La₂STe₂ (No. 36); rev-vdW-DF2 (remark: doubtful: it includes the strain energy of another functional's geometry); formation energy per atom: -1.84 eV atom⁻¹